Calculated properties

[HSE06 on r²SCAN geometries] amorphous InGaZnO4, Zn atom (bonded to 4 O; 3.46 Å from the defect) at an O vacancy holding one H (charge -1; as H on metal; the missing O was bonded to 3 In and 1 Ga; nearest metals In at 1.6 Å, In at 1.8 Å, In at 2.2 Å, Zn at 3.5 Å and Ga at 3.6 Å) (remark: such values missed their lab check; a learned potential made the glass; metals trap two of the electrons, and in HSE06 such forms are almost never as stable as charge +1): quadrupole coupling C_Q of ⁶⁷Zn = -14.9 MHz